Simulation summary

4H polytype of SiC (P6₃mc) with manganese substituted for 6.25% of its carbon atoms (3.0×10²¹ dopants per cm³), periodic array of neutral dopants, hexagonal site beside 4 Si, at the undoped r2SCAN lattice, site symmetry m, no SOC; LAK on r²SCAN geometries (remark: not checked against measurements; another form is close in energy, and other methods may prefer it); calculated mean energy of the fourth-lowest minority-spin impurity band in the gap (above the valence band edge) 1.90 eV; calculated bottom of the fourth-lowest minority-spin impurity band in the gap (above the valence band edge) 1.55 eV; calculated top of the fourth-lowest minority-spin impurity band in the gap (above the valence band edge) 2.09 eV; filling of the fourth-lowest minority-spin impurity band in the gap 100 %; share on Mn of the fourth-lowest minority-spin impurity band in the gap 74 %; share on Mn's neighbors of the fourth-lowest minority-spin impurity band in the gap 9.0 %